Q: What does PBEsol+DMFT give for Ni4Pt3 [Imm2, No. 44]?
A: The maximum long-time d-shell magnetic moment in the paramagnetic phase is 0.380 Bohr magnetons, the max. d-shell μ_inst is 1.060 Bohr magnetons and the mass enhancement factor is 1.829.

Task: estimate the PBEsol+DMFT result for HfVPb3S10 [P3m1, No. 156].
Answer: maximum long-time d-shell magnetic moment in the paramagnetic phase 1.512 Bohr magnetons, max. d-shell μ_inst 2.195 Bohr magnetons and mass enhancement factor 2.598

Q: What does PBEsol+DMFT give for Mn3Sn2 [Pnma, No. 62]?
A: The maximum long-time d-shell magnetic moment in the paramagnetic phase is 2.728 Bohr magnetons and the max. d-shell μ_inst is 3.097 Bohr magnetons.

Task: estimate the PBEsol+DMFT result for TiAlO3 [R-3, No. 148] (+1.5% biaxial strain in (0001), no Poisson relaxation).
Answer: maximum long-time d-shell magnetic moment in the paramagnetic phase 0.676 Bohr magnetons, max. d-shell μ_inst 1.355 Bohr magnetons and mass enhancement factor 2.358

Task: estimate the PBEsol+DMFT result for Hf3Cr2C4N [R3m, No. 160].
Answer: maximum long-time d-shell magnetic moment in the paramagnetic phase 1.197 Bohr magnetons, max. d-shell μ_inst 2.198 Bohr magnetons and mass enhancement factor 2.676

Task: estimate the PBEsol+DMFT result for Fe5IrSi2 [P-4m2, No. 115].
Answer: maximum long-time d-shell magnetic moment in the paramagnetic phase 2.394 Bohr magnetons and max. d-shell μ_inst 2.645 Bohr magnetons

Q: What does PBEsol+DMFT give for MoNi4 [R-3m, No. 166]?
A: The maximum long-time d-shell magnetic moment in the paramagnetic phase is 0.339 Bohr magnetons, the max. d-shell μ_inst is 1.745 Bohr magnetons and the mass enhancement factor is 2.081.

Task: estimate the PBEsol+DMFT result for CrO [P42/mmc, No. 131] (-2.4% (001) biaxial strain).
Answer: maximum long-time d-shell magnetic moment in the paramagnetic phase 3.697 Bohr magnetons and max. d-shell μ_inst 3.793 Bohr magnetons

Task: estimate the PBEsol+DMFT result for ZrRhAs [P4/nmm, No. 129].
Answer: maximum long-time d-shell magnetic moment in the paramagnetic phase 0.044 Bohr magnetons, max. d-shell μ_inst 1.237 Bohr magnetons and mass enhancement factor 1.033

Task: estimate the PBEsol+DMFT result for MnCr2GeS6 [R3, No. 146] (R3 configuration, 75% heteroatomic pairs).
Answer: maximum long-time d-shell magnetic moment in the paramagnetic phase 4.298 Bohr magnetons and max. d-shell μ_inst 4.366 Bohr magnetons

Task: estimate the PBEsol+DMFT result for CdCu4S5 [I-4, No. 82].
Answer: maximum long-time d-shell magnetic moment in the paramagnetic phase 0.035 Bohr magnetons, max. d-shell μ_inst 0.546 Bohr magnetons and mass enhancement factor 1.038

Task: estimate the PBEsol+DMFT result for LiRhS2 [R-3m].
Answer: maximum long-time d-shell magnetic moment in the paramagnetic phase 0.016 Bohr magnetons and max. d-shell μ_inst 1.155 Bohr magnetons